{"compound": "reaction ZrBr4(g) + 4 SiH3CH3(g) → ZrSi2(s) + 2 SiBr2(g) + 4 H2(g) + 4 CH4(g)", "method": "RPBE//rev-vdW-DF2", "remark": "this method missed its lab check, putting depositions too far uphill", "E_elec(products) − E_elec(reactants) [eV]": 2.08, "ΔG_rxn (200 °C, each gas at 1 bar) [eV]": -0.58, "ΔG_rxn (300 °C, each gas at 1 bar) [eV]": -1.12, "ΔG_rxn (400 °C, each gas at 1 bar) [eV]": -1.66}
{"compound": "reaction Zr(CH3O)(MeCp)2(CH3)(g) + 3 Al(CH3)3(g) → ZrAl3(s) + 7/3 cyclo[C(CH2)CHCHCHCH](g) + CO(g) + 1/2 H2(g) + 8 CH4(g)", "method": "r2SCAN+rVV10//rev-vdW-DF2", "remark": "this method missed its lab check, putting depositions too far uphill", "E_elec(products) − E_elec(reactants) [eV]": 2.32, "ΔG_rxn (200 °C, each gas at 1 bar) [eV]": -1.99, "ΔG_rxn (300 °C, each gas at 1 bar) [eV]": -2.81, "ΔG_rxn (400 °C, each gas at 1 bar) [eV]": -3.62}
{"compound": "the reaction Ru(CH2CHCHCH2)(PhEt)(g) + 4 CH3OH(g) → Ru(s) + 6 C2H4(g) + 4 HCHO(g)", "system": "PhEt: ethylbenzene", "method": "r2SCAN+rVV10//rev-vdW-DF2", "remark": "this method missed its lab check, putting depositions too far uphill", "E_elec(products) − E_elec(reactants) [eV]": 6.42, "ΔG_rxn (200 °C, each gas at 1 bar) [eV]": 1.81, "ΔG_rxn (300 °C, each gas at 1 bar) [eV]": 0.99, "ΔG_rxn (400 °C, each gas at 1 bar) [eV]": 0.19}
{"compound": "reaction Ni(dmap)2(g) + 2 AlH(CH3)2(g) → Ni(s) + 2 Al(dmap)(CH3)2(g) + H2(g)", "system": "dmap: 1-dimethylamino-2-propoxide", "method": "optB88-vdW//rev-vdW-DF2", "remark": "this method missed its lab check, putting depositions too far uphill", "E_elec(products) − E_elec(reactants) [eV]": -4.96, "ΔG_rxn (200 °C, each gas at 1 bar) [eV]": -4.60, "ΔG_rxn (300 °C, each gas at 1 bar) [eV]": -4.54, "ΔG_rxn (400 °C, each gas at 1 bar) [eV]": -4.49}
{"compound": "reaction Ti(N(CH3)2)3Cp(g) + [AlI3]2(g) + 3 H2(g) → TiAl(s) + AlCp(g) + 3/2 HN(CH3)2(g) + 3/2 CH3NCH2(g) + 6 HI(g)", "method": "optB88-vdW//rev-vdW-DF2", "remark": "this method missed its lab check, putting depositions too far uphill", "E_elec(products) − E_elec(reactants) [eV]": 11.04, "ΔG_rxn (200 °C, each gas at 1 bar) [eV]": 6.93, "ΔG_rxn (300 °C, each gas at 1 bar) [eV]": 6.15, "ΔG_rxn (400 °C, each gas at 1 bar) [eV]": 5.39}
{"compound": "the reaction W(C6H6)2(g) + 15 O3(g) → W(s) + C6H6(g) + 6 CO2(g) + 15 O2(g) + 3 H2O(g)", "method": "optB88-vdW//rev-vdW-DF2", "remark": "this method missed its lab check, putting depositions too far uphill", "E_elec(products) − E_elec(reactants) [eV]": -53.89, "ΔG_rxn (200 °C, each gas at 1 bar) [eV]": -59.89, "ΔG_rxn (300 °C, each gas at 1 bar) [eV]": -61.21, "ΔG_rxn (400 °C, each gas at 1 bar) [eV]": -62.50}
{"compound": "reaction Ni(Me-amd)2(g) + 2 SiH2I2(g) → NiSi(s) + 2 CH3NC(CH3)NCH2(g) + SiI4(g) + 3 H2(g)", "system": "Me-amd: N,N'-dimethylacetamidinate", "method": "RPBE//rev-vdW-DF2", "remark": "this method missed its lab check, putting depositions too far uphill", "E_elec(products) − E_elec(reactants) [eV]": 0.67, "ΔG_rxn (200 °C, each gas at 1 bar) [eV]": -1.40, "ΔG_rxn (300 °C, each gas at 1 bar) [eV]": -1.75, "ΔG_rxn (400 °C, each gas at 1 bar) [eV]": -2.11}
{"compound": "reaction Mo(N(CH3)2)4(g) + 5 NH3(g) → MoN(s) + 8 HCN(g) + 31/2 H2(g)", "method": "rev-vdW-DF2", "remark": "this method missed its lab check, putting depositions too far uphill", "E_elec(products) − E_elec(reactants) [eV]": 16.18, "ΔG_rxn (200 °C, each gas at 1 bar) [eV]": 1.53, "ΔG_rxn (300 °C, each gas at 1 bar) [eV]": -0.77, "ΔG_rxn (400 °C, each gas at 1 bar) [eV]": -3.10}
{"compound": "reaction 19/2 ScSi(s) + Sc(MeCp)3(g) → 21/2 ScH2(s) + 19/2 SiC(s) + 17/2 C(s)", "method": "r2SCAN+rVV10//rev-vdW-DF2", "remark": "this method missed its lab check, putting depositions too far uphill", "E_elec(products) − E_elec(reactants) [eV]": -11.12, "ΔG_rxn (200 °C, each gas at 1 bar) [eV]": -10.36, "ΔG_rxn (300 °C, each gas at 1 bar) [eV]": -9.79, "ΔG_rxn (400 °C, each gas at 1 bar) [eV]": -9.22}
{"compound": "reaction Mo(N(CH3)2)4(g) + 12 HCOOH(g) → Mo(s) + 7 CO2(g) + 10 CO(g) + 12 H2(g) + 3 CH4(g) + 4 NH3(g)", "method": "optB88-vdW//rev-vdW-DF2", "remark": "this method missed its lab check, putting depositions too far uphill", "E_elec(products) − E_elec(reactants) [eV]": 7.72, "ΔG_rxn (200 °C, each gas at 1 bar) [eV]": -9.91, "ΔG_rxn (300 °C, each gas at 1 bar) [eV]": -12.92, "ΔG_rxn (400 °C, each gas at 1 bar) [eV]": -15.95}
{"compound": "reaction 2 Mo2N(s) + N2H4(g) → 4 MoN(s) + 2 H2(g)", "method": "optB88-vdW//rev-vdW-DF2", "remark": "not checked against measurements", "E_elec(products) − E_elec(reactants) [eV]": -2.67, "ΔG_rxn (200 °C, each gas at 1 bar) [eV]": -3.35, "ΔG_rxn (300 °C, each gas at 1 bar) [eV]": -3.40, "ΔG_rxn (400 °C, each gas at 1 bar) [eV]": -3.44}
{"compound": "1:2 reaction of gaseous Mo(C6H6)2 and SiH2I2 yielding one formula unit of solid MoSi2 plus C6H6(g), 3 C2H2(g) and 4 HI(g)", "method": "r2SCAN+rVV10//rev-vdW-DF2", "remark": "this method missed its lab check, putting depositions too far uphill", "E_elec(products) − E_elec(reactants) [eV]": 6.97, "ΔG_rxn (200 °C, each gas at 1 bar) [eV]": 3.00, "ΔG_rxn (300 °C, each gas at 1 bar) [eV]": 2.26, "ΔG_rxn (400 °C, each gas at 1 bar) [eV]": 1.52}
{"compound": "the reaction 4 W(s) + Zn(C2H5)2(g) → 4 WC(s) + Zn(s) + 5 H2(g)", "method": "r2SCAN+rVV10//rev-vdW-DF2", "remark": "this method missed its lab check, putting depositions too far uphill", "E_elec(products) − E_elec(reactants) [eV]": -1.21, "ΔG_rxn (200 °C, each gas at 1 bar) [eV]": -4.05, "ΔG_rxn (300 °C, each gas at 1 bar) [eV]": -4.43, "ΔG_rxn (400 °C, each gas at 1 bar) [eV]": -4.82}
{"compound": "reaction 2 NiCp2(g) + 3 Al(C2H5)3(g) → Ni2Al3(s) + 4 CpH(g) + 9 C2H4(g) + 5/2 H2(g)", "method": "RPBE//rev-vdW-DF2", "remark": "this method missed its lab check, putting depositions too far uphill", "E_elec(products) − E_elec(reactants) [eV]": 2.06, "ΔG_rxn (200 °C, each gas at 1 bar) [eV]": -5.44, "ΔG_rxn (300 °C, each gas at 1 bar) [eV]": -6.80, "ΔG_rxn (400 °C, each gas at 1 bar) [eV]": -8.14}
{"compound": "reaction Ir(CH2CHCH2)(CO)3(g) + 17/4 O2(g) → Ir(s) + 3 CO2(g) + 3 CO(g) + 5/2 H2O(g)", "method": "RPBE//rev-vdW-DF2", "remark": "this method missed its lab check, putting depositions too far uphill", "E_elec(products) − E_elec(reactants) [eV]": -15.78, "ΔG_rxn (200 °C, each gas at 1 bar) [eV]": -17.82, "ΔG_rxn (300 °C, each gas at 1 bar) [eV]": -18.24, "ΔG_rxn (400 °C, each gas at 1 bar) [eV]": -18.65}
{"compound": "reaction 5 ScCp3(g) + 3 SiCl4(g) + 27/2 H2(g) → Sc5Si3(s) + 15 CpH(g) + 12 HCl(g)", "method": "rev-vdW-DF2", "remark": "this method missed its lab check, putting depositions too far uphill", "E_elec(products) − E_elec(reactants) [eV]": 19.02, "ΔG_rxn (200 °C, each gas at 1 bar) [eV]": 13.72, "ΔG_rxn (300 °C, each gas at 1 bar) [eV]": 12.47, "ΔG_rxn (400 °C, each gas at 1 bar) [eV]": 11.31}